First-principles data

Formula & Symmetry & Case & Method & Calculated band gap [eV] \\
\hline
MgInBr$_{2}$Cl & P4/mmm, No. 123 & +1% [110] uniaxial strain & HSE06 & 3.55 \\